DFT results

According to GW (G0W0 from PBE), cubic ScF3 (Pm-3m, cubic) has a calculated minimum vertical band gap of 11.35 eV.
At the MACE-MPA-0 (machine-learned potential) level, tetragonal Pb2InAsO6 (P4/mmm, tetragonal) shows a C11 of 210.4 GPa, a C12 of 97.00 GPa, a C13 of 76.16 GPa, a C33 of 197.1 GPa and a C44 of -41.21 GPa.